Task: estimate the a photovoltaic cell's simulation (drift-diffusion, with HSE06's gap and AMSET on r2SCAN's bands) result for Si₂BP (I-42d, #122).
Answer: cell efficiency under the laser at 520 nm 3.82 %, fill factor under the laser at 520 nm 58 %, short-circuit current per watt under the laser at 520 nm 202 mA/W and open-circuit voltage under the laser at 520 nm 0.33 V

Q: What does a photovoltaic cell's simulation (drift-diffusion, with HSE06's gap and AMSET on r2SCAN's bands) give for orthorhombic copper zinc silicon sulfide?
A: The cell efficiency under the laser at 520 nm is 0.00 %.

Task: estimate the a photovoltaic cell's simulation (drift-diffusion from r2SCAN and HSE06, with an input set by hand) result for KSi₃As₃ (Pbam, #55) (light: 520, lifetime: 1, gap: HSE06, bands: semilocal, electron mobility: 5100, hole mobility: 4300) (remark: with an input set by hand).
Answer: cell efficiency under the laser at 520 nm 48.4 %, open-circuit voltage under the laser at 520 nm 1.36 V, short-circuit current per watt under the laser at 520 nm 415 mA/W and fill factor under the laser at 520 nm 86 %

Q: What does a photovoltaic cell's simulation (drift-diffusion, with HSE06's gap and AMSET on r2SCAN's bands) give for Cs₂Pt₃Se₄ (Fmmm, #69)?
A: The cell efficiency under the laser at 520 nm is 0.00 %.

Task: estimate the a photovoltaic cell's simulation (drift-diffusion, with HSE06's gap and AMSET on r2SCAN's bands) result for AgPt₂Se₃ (P-3m1, #164).
Answer: cell efficiency under the laser at 520 nm 2.8 %, fill factor under the laser at 520 nm 47 %, short-circuit current per watt under the laser at 520 nm 418 mA/W and open-circuit voltage under the laser at 520 nm 0.14 V

Task: estimate the a photovoltaic cell's simulation (drift-diffusion, with HSE06's gap and AMSET on r2SCAN's bands) result for Hg2CdS3 (Cc).
Answer: cell efficiency under the laser at 520 nm 17.7 %, fill factor under the laser at 520 nm 75 %, short-circuit current per watt under the laser at 520 nm 413 mA/W and open-circuit voltage under the laser at 520 nm 0.57 V

Q: What does a photovoltaic cell's simulation (drift-diffusion from r2SCAN and HSE06, with an input set by hand) give for La₃CuSnSe₇ (P6₃, #173) (light: 520, lifetime: 1, gap: HSE06, bands: semilocal, shift: -0.53) (remark: with an input set by hand)?
A: The cell efficiency under the laser at 520 nm is 41.7 %, the open-circuit voltage under the laser at 520 nm is 1.23 V, the short-circuit current per watt under the laser at 520 nm is 401 mA/W and the fill factor under the laser at 520 nm is 85 %.

Q: What does a photovoltaic cell's simulation (drift-diffusion, with HSE06's gap and AMSET on r2SCAN's bands) give for GaTeCl (Pnnm)?
A: The cell efficiency under the laser at 520 nm is 0.00 %.